crystal; symmetry; case; functional; remark; result; expt.
SnSSe; P21/m; Sb substituting for Se, 1 in 8; PBE+D3(BJ); -; calculated E_LUMO − E_HOMO 0.000 eV; -
InAlPAs; Pmm2; -; LDA; -; "calculated largest energy gap near the Fermi level 0.852 eV; calculated E_LUMO − E_HOMO 0.852 eV"; -
ordered In0.5Ga0.5Se; P3m1; -; PBE+D3; -; calculated minimum direct band gap 0.296 eV; -
AgGaSeTe; Cc; (010) surface, 4.3 Å thick film; HSE06@PBE; -; calculated energy gap 2.86 eV; -
La2Sc8AlInN12; C2/m; -; MACE-MPA-0 (machine-learned potential); -; formation enthalpy -1.48 eV per atom; -
galena (PbS); Fm-3m; (001) surface, 15.0 Å thick film; HSE; -; calculated minimum direct band gap 1.393 eV; bulk PbS (rocksalt, Fm-3m): smallest direct gap 0.41 eV (300 K)
TaNb; Cmmm; (010) surface, 4.6 Å film; GGA-PBE; doubtful: it includes the strain energy of another functional's geometry; specific surface energy 2.25 J/m^2; -
ordered PdTe0.5S1.5; P2_1; -; GGA-PBE; -; formation enthalpy -0.13 eV per atom; -